DFT results

With HSE06, we obtain for Zr4CoGa (P4/mcc, tetragonal) a theoretical energy gap of 0.00 eV.
Calculations on a (11-20)-oriented surface of Mn2AuN (R-3m, rhombohedral) (8.6-Å-thick slab) with HISS yield a theoretical energy gap of 0.00 eV.
Calculations on a (0 1 0)-oriented surface of Ca2C2At (C2/c, monoclinic) (4.2-Å-thick slab) with HSE06 yield a theoretical energy gap of 0.00 eV.
With HSE12s, we obtain for a thin (10-10)-oriented layer of Sc2Co3Al (slab thickness of about 9 Å, indexed in the ordered cell, Co atoms nearest the surface replaced with Ni) a theoretical energy gap of 0.00 eV.
With HSE06, we obtain for Mn6Ge2P (P-62m, hexagonal) a theoretical energy gap of 0.00 eV.
With HISS, we obtain for a (1 0 0)-oriented surface of MgCoGe (P4/nmm, tetragonal) (5.8-Å-thick slab) a theoretical energy gap of 0.00 eV.
With HSE06, we obtain for the (101) surface of TaV2W3 (P4/mmm) (11.8 Å film) a theoretical energy gap of 0.00 eV.
With HSE06, we obtain for a thin (10-10)-oriented layer of ZrTiMn4 (with a thickness of about 12 Å) a theoretical energy gap of 0.00 eV.
With HISS, we obtain for a (1 0 0)-oriented surface of RbK2NbO4 (I-42m, tetragonal) (8.9-Å-thick slab) a theoretical energy gap of 4.52 eV.
With PBEsol+D3(BJ), we obtain for a (1 1 0)-oriented surface of CaMgAuIn (C2/m, monoclinic) (12.4-Å-thick slab) a theoretical energy gap of 0.00 eV.
With r2SCAN, we obtain for K2MgGeS4 (C2) a theoretical energy gap of 3.46 eV.
With optB88-vdW, we obtain for a (11-20)-oriented surface of CaCu3 (R-3m, rhombohedral) (6.2-Å-thick slab) a theoretical energy gap of 0.00 eV.
Calculations on a (0 1 0)-oriented surface of Pd3Au4 (Immm, orthorhombic) (5.9-Å-thick slab) with r2SCAN yield a theoretical energy gap of 0.00 eV.
Calculations on Ti3WCo2 (P4/mmm, tetragonal) with HSEsol yield a theoretical energy gap of 0.00 eV.
With HSE06, we obtain for AgCu2AsSe4 (Fmm2, orthorhombic) (remark: doubtful) a theoretical energy gap of 0.60 eV.
With vdW-DF-C09, we obtain for a (1 0 1)-oriented surface of Nb2Rh (I4/mcm, tetragonal) (6.0-Å-thick slab) a theoretical energy gap of 0.00 eV.